Calculated properties

DFT-r2SCAN gives orthorhombic La2MgRh2 (space group Immm) an interband ε2 (0.5 eV) of 42, an interband ε2 (0.75 eV) of 35, an interband ε2 (1 eV) of 26, an interband ε2 (1.25 eV) of 18, an interband ε2 (1.5 eV) of 18 and an interband ε2 (2 eV) of 16.

DFT-r2SCAN gives tetragonal ZrMn2Ge2 (space group I4/mmm) an interband ε2 (0.5 eV) of 46, an interband ε2 (0.75 eV) of 39, an interband ε2 (1 eV) of 26, an interband ε2 (1.25 eV) of 23, an interband ε2 (1.5 eV) of 21 and an interband ε2 (2 eV) of 19.

r2SCAN+rVV10 predicts that tetragonal BaPtAs (space group I41md) has an interband ε2 (0.5 eV) of 16, an interband ε2 (0.75 eV) of 25, an interband ε2 (1 eV) of 14, an interband ε2 (1.25 eV) of 13, an interband ε2 (1.5 eV) of 15 and an interband ε2 (2 eV) of 12.

DFT-r2SCAN predicts that TaVMn2 (space group Pmma) has an interband ε2 (3 eV) of 25 and an interband ε2 (5 eV) of 14.

DFT-r2SCAN gives tetragonal TaNbNiPt (space group P4mm) an interband ε2 (3 eV) of 21 and an interband ε2 (5 eV) of 13.

DFT-r2SCAN gives hexagonal Zr6SiAs2 (space group P-62m) an interband ε2 (3 eV) of 8.8 and an interband ε2 (5 eV) of 8.7.

DFT-r2SCAN predicts that tetragonal Hf4Zn (space group I4/mmm) has an interband ε2 (3 eV) of 15 and an interband ε2 (5 eV) of 8.9.

DFT-r2SCAN predicts that orthorhombic Y6Au5Sn (space group Cmmm) has an interband ε2 (0.5 eV) of 85, an interband ε2 (0.75 eV) of 43, an interband ε2 (1 eV) of 25, an interband ε2 (1.25 eV) of 17, an interband ε2 (1.5 eV) of 14 and an interband ε2 (2 eV) of 11.

DFT-r2SCAN gives hexagonal MgNi6Si6 (space group P6/mmm) an interband ε2 (0.5 eV) of 51, an interband ε2 (0.75 eV) of 50, an interband ε2 (1 eV) of 25, an interband ε2 (1.25 eV) of 21, an interband ε2 (1.5 eV) of 24 and an interband ε2 (2 eV) of 17.

DFT-r2SCAN predicts that tetragonal MoMnPt6 (space group P4/mmm) has an interband ε2 (0.5 eV) of 61, an interband ε2 (0.75 eV) of 63, an interband ε2 (1 eV) of 53, an interband ε2 (1.25 eV) of 47, an interband ε2 (1.5 eV) of 57 and an interband ε2 (2 eV) of 39.

DFT-r2SCAN gives BeAlB (space group F-43m) an interband ε2 (3 eV) of 4.0 and an interband ε2 (5 eV) of 35.

DFT-r2SCAN gives ZrPd8In2 (space group C2/m) an interband ε2 (3 eV) of 15 and an interband ε2 (5 eV) of 6.4.

DFT-r2SCAN predicts that orthorhombic Ca2Zn5Ga3 (space group Ibam) has an interband ε2 (3 eV) of 13 and an interband ε2 (5 eV) of 5.4.

DFT-r2SCAN predicts that orthorhombic Ca2Ag3Al (space group Fmmm) has an interband ε2 (3 eV) of 3.0 and an interband ε2 (5 eV) of 4.5.

DFT-r2SCAN gives AuGe5Se4 (space group I4/mmm) an interband ε2 (3 eV) of 19 and an interband ε2 (5 eV) of 3.6.

DFT-r2SCAN predicts that orthorhombic Pt2ZrAl (space group Pnma) has an interband ε2 (3 eV) of 17 and an interband ε2 (5 eV) of 8.5.

DFT-r2SCAN gives monoclinic Y2IrGe2 (space group C2/m) an interband ε2 (3 eV) of 14 and an interband ε2 (5 eV) of 8.9.

DFT-r2SCAN gives orthorhombic In2GaSn3 (space group Cmmm) an interband ε2 (0.5 eV) of 138, an interband ε2 (0.75 eV) of 113, an interband ε2 (1 eV) of 89, an interband ε2 (1.25 eV) of 58, an interband ε2 (1.5 eV) of 37 and an interband ε2 (2 eV) of 22.

DFT-r2SCAN gives Y5AsSe4 (space group Immm) an interband ε2 (3 eV) of 2.4 and an interband ε2 (5 eV) of 6.7.

DFT-r2SCAN gives monoclinic Ir2Ge5 (space group C2/c) an interband ε2 (3 eV) of 18 and an interband ε2 (5 eV) of 15.

DFT-r2SCAN predicts that Cu5Al (space group Amm2) has an interband ε2 (0.5 eV) of 88, an interband ε2 (0.75 eV) of 75, an interband ε2 (1 eV) of 45, an interband ε2 (1.25 eV) of 26, an interband ε2 (1.5 eV) of 20 and an interband ε2 (2 eV) of 11.

DFT-r2SCAN predicts that monoclinic Sc6SbAs5 (space group C2/m) has an interband ε2 (0.5 eV) of 4.1, an interband ε2 (0.75 eV) of 1.1, an interband ε2 (1 eV) of 9.7, an interband ε2 (1.25 eV) of 15, an interband ε2 (1.5 eV) of 16 and an interband ε2 (2 eV) of 14.

DFT-r2SCAN predicts that hexagonal Sc6RuIn2 (space group P-62m) has an interband ε2 (0.5 eV) of 54, an interband ε2 (0.75 eV) of 47, an interband ε2 (1 eV) of 30, an interband ε2 (1.25 eV) of 22, an interband ε2 (1.5 eV) of 17 and an interband ε2 (2 eV) of 12.

DFT-r2SCAN gives cubic ScMgRhIr (space group F-43m) an interband ε2 (0.5 eV) of 69, an interband ε2 (0.75 eV) of 17, an interband ε2 (1 eV) of 12, an interband ε2 (1.25 eV) of 17, an interband ε2 (1.5 eV) of 18 and an interband ε2 (2 eV) of 14.

DFT-r2SCAN gives orthorhombic Sc5Sn (space group Cmmm) an interband ε2 (3 eV) of 9.7 and an interband ε2 (5 eV) of 7.8.

DFT-r2SCAN predicts that orthorhombic InGa3 (space group Cmcm) has an interband ε2 (3 eV) of 8.0 and an interband ε2 (5 eV) of 1.5.

DFT-r2SCAN predicts that PrScGe (space group I4/mmm) has an interband ε2 (3 eV) of 11 and an interband ε2 (5 eV) of 10.

DFT-r2SCAN predicts that monoclinic Sc3Hf2TiN6 (space group C2/m) has an interband ε2 (0.5 eV) of 55, an interband ε2 (0.75 eV) of 31, an interband ε2 (1 eV) of 14, an interband ε2 (1.25 eV) of 7.0, an interband ε2 (1.5 eV) of 4.5 and an interband ε2 (2 eV) of 1.8.

DFT-r2SCAN gives NbPd6Te (space group P4/mmm) an interband ε2 (3 eV) of 20 and an interband ε2 (5 eV) of 7.7.

DFT-r2SCAN predicts that tetragonal Ba2Cu3ZnGe4 (space group P-4m2) has an interband ε2 (0.5 eV) of 54, an interband ε2 (0.75 eV) of 30, an interband ε2 (1 eV) of 23, an interband ε2 (1.25 eV) of 17, an interband ε2 (1.5 eV) of 13 and an interband ε2 (2 eV) of 8.6.

DFT-r2SCAN predicts that tetragonal Y2PtSi2 (space group P4/mbm) has an interband ε2 (0.5 eV) of 21, an interband ε2 (0.75 eV) of 17, an interband ε2 (1 eV) of 14, an interband ε2 (1.25 eV) of 14, an interband ε2 (1.5 eV) of 15 and an interband ε2 (2 eV) of 25.

DFT-r2SCAN gives monoclinic MgAg2Zn2Ga2 (space group C2/m) an interband ε2 (0.5 eV) of 99, an interband ε2 (0.75 eV) of 81, an interband ε2 (1 eV) of 58, an interband ε2 (1.25 eV) of 34, an interband ε2 (1.5 eV) of 29 and an interband ε2 (2 eV) of 17.